We ran GGA-PBEsol on Mg2SiO4 in P-3m1 (initialized in the P-3m1 phase) and found that its energy relative to the Pnma structure is 60.55 meV/atom. When δ-HAlO2 in Pmn2_1 is calculated with PBEsol+D3 (remark: doubtful: it includes the strain energy of another functional's geometry), the energy relative to the Pnma structure is 4.96 meV/atom. When anatase-type ZrO2 is calculated with rigid-ion Morse (force field), the energy relative to the Pnma structure is -434.1 meV/atom. When HfSi in Cmcm is calculated with PET-OMat-S (machine-learned potential), the energy relative to the Pnma structure is 350.6 meV/atom. When NaMgF3 in Pm-3m is calculated with LDA, the energy relative to the Pnma structure is 69.57 meV/atom. When TaKO3 in Pm-3m (initialized in the R3c phase) is calculated with GGA-PBEsol, the energy relative to the Pnma structure is -255.9 meV/atom. When VO2 in I41/amd is calculated with MACE-MPA-0 (machine-learned potential), the energy relative to the Pnma structure is -10.05 meV/atom. We ran GGA-PBE on GeS in F-43m (remark: doubtful: it includes the strain energy of another functional's geometry) and found that its energy relative to the Pnma structure is 298.2 meV/atom. We ran LDA on Co2CaO4 in Fd-3m and found that its energy relative to the Pnma structure is 107.6 meV/atom. We ran LDA on hexagonal BaI2 (remark: doubtful: it includes the strain energy of another functional's geometry) and found that its energy relative to the Pnma structure is -1.05 meV/atom. When TaLiO3 in Cmcm is calculated with GGA-PBEsol, the energy relative to the Pnma structure is 88.74 meV/atom. When PtSi in P6_3/mmc is calculated with PET-MAD-S 1.6 (machine-learned potential), the energy relative to the Pnma structure is 54.74 meV/atom. When GeF2 in P4_2/mnm is calculated with r²SCAN (remark: doubtful: it includes the strain energy of another functional's geometry), the energy relative to the Pnma structure is 235.5 meV/atom. We ran WC on PtGe in P6_3mc (remark: doubtful: it includes the strain energy of another functional's geometry) and found that its energy relative to the Pnma structure is 285.3 meV/atom. When NiSi in F-43m is calculated with LDA (remark: doubtful: it includes the strain energy of another functional's geometry), the energy relative to the Pnma structure is 841.7 meV/atom. When high-temperature tetragonal NbPO5 (initialized in the P4/nmm phase) is calculated with rSCAN (remark: doubtful: it includes the strain energy of another functional's geometry), the energy relative to the Pnma structure is 3.58 meV/atom. We ran PBE+D3(BJ) on BaSi2 in P6/mmm (remark: doubtful: it includes the strain energy of another functional's geometry) and found that its energy relative to the Pnma structure is 10.24 meV/atom. When tetragonal perovskite ZrSrO3 is calculated with WC (remark: doubtful: it includes the strain energy of another functional's geometry), the energy relative to the Pnma structure is 11.45 meV/atom. When MoO3 in Cmcm is calculated with LDA, the energy relative to the Pnma structure is 9.38 meV/atom. When MnLiPO4 in R-3 is calculated with MACE-MPA-0 (machine-learned potential) (remark: not the ground state), the energy relative to the Pnma structure is 78.54 meV/atom. When CaH2 in Fm-3m is calculated with revPBE (remark: doubtful: it includes the strain energy of another functional's geometry), the energy relative to the Pnma structure is 9.12 meV/atom. When SnS in F-43m is calculated with GGA-PBE, the energy relative to the Pnma structure is 279.0 meV/atom. When beta-PbF2 (initial structure: fluorite) is calculated with GGA-PBEsol, the energy relative to the Pnma structure is -13.63 meV/atom. When CaF2 in P4/mmm is calculated with LDA (remark: doubtful: it includes the strain energy of another functional's geometry), the energy relative to the Pnma structure is 215.5 meV/atom. When SnPd in Pm-3m is calculated with PET-OMat-S (machine-learned potential), the energy relative to the Pnma structure is 157.6 meV/atom. When perovskite NaSbO3 (optimized starting from the Pna2_1 phase) is calculated with r²SCAN, the energy relative to the Pnma structure is 0.00 meV/atom. When ZrSi in F-43m is calculated with GGA-PBEsol, the energy relative to the Pnma structure is 1508 meV/atom. When SnSe in P6_3mc is calculated with LDA (VWN) (remark: doubtful: it includes the strain energy of another functional's geometry), the energy relative to the Pnma structure is 170.7 meV/atom. We ran SevenNet-l3i5 (machine-learned potential) on Sb2Te3 in Immm (remark: doubtful: it includes the strain energy of another functional's geometry) and found that its energy relative to the Pnma structure is 87.92 meV/atom. We ran GGA-PBEsol on AgTe in F-43m (remark: doubtful: it includes the strain energy of another functional's geometry) and found that its energy relative to the Pnma structure is 137.2 meV/atom. We ran SevenNet-l3i5 (machine-learned potential) on MnSeO4 in Ama2 (remark: doubtful: it includes the strain energy of another functional's geometry) and found that its energy relative to the Pnma structure is 284.8 meV/atom. We ran MACE-MPA-0 (machine-learned potential) on rutile TiO2 in P42/mnm (remark: doubtful) and found that its energy relative to the Pnma structure is 34.70 meV/atom.